Calculated properties

Calculations on TiS3 (P21/m) with DFT-r2SCAN yield a hole polaron coupling constant α of 0.43 and an electron Fröhlich coupling constant of 0.43.

With DFT-r2SCAN, we obtain for 4H-SiC a hole polaron coupling constant α of 0.61 and an electron Fröhlich coupling constant of 0.33.